DFT results

Task: estimate the DFT-PBEsol result for ordered Rb₀.₅Li₀.₅Br in Immm (uniaxial strain ∥ [100]: -1.5%) (remark: without LO-TO splitting).
Answer: top optical phonon 376 cm-1

Q: What does DFT-PBEsol give for La2Sr2S3OCl2 in Pm (remark: without LO-TO splitting)?
A: The top optical phonon is 408 cm-1.

Task: estimate the DFT-HSE06 result for CoPt₂ in Immm (remark: doubtful: the run may have ended in a false, metastable or unconverged electronic or spin state; without LO-TO splitting).
Answer: top optical phonon 221 cm-1

Task: estimate the SevenNet-0 (machine-learned potential) result for CaIrSi₃ in I4mm (remark: without LO-TO splitting).
Answer: top optical phonon 347 cm-1

Q: What does PBEsol+U+SOC give for CdSTe₃Zn₃ in R3m (remark: without LO-TO splitting)?
A: The top optical phonon is 258 cm-1.

Q: What does PET-MAD-S 1.6 (machine-learned potential) give for Ba₄ClF₇ in Pm (remark: without LO-TO splitting)?
A: The top optical phonon is 340 cm-1.

Task: estimate the DFT-PBEsol result for GaIn₃Se₂Y₄ in Pm (uniaxial [010] strain of +2.4%, laterally clamped) (remark: without LO-TO splitting).
Answer: top optical phonon 220 cm-1

Q: What does DFT-HSE06 give for Ga₂LiRbS₄ in I-4 (remark: without LO-TO splitting)?
A: The top optical phonon is 369 cm-1.

Task: estimate the PET-MAD-S 1.6 (machine-learned potential) result for Hg₆SSeTe₄ in P3m1 (remark: without LO-TO splitting).
Answer: top optical phonon 239 cm-1

Q: What does MACE-MPA-0 (machine-learned potential) give for CSiV₂ in Pmn2₁ (remark: without LO-TO splitting)?
A: The top optical phonon is 572 cm-1.

Q: What does DFT-r2SCAN give for Br₃CsGa in C2/m (remark: without LO-TO splitting)?
A: The top optical phonon is 311 cm-1.

Task: estimate the rVV10 result for PtS₄Se₂Ti₂ in P3m1 (remark: without LO-TO splitting).
Answer: top optical phonon 339 cm-1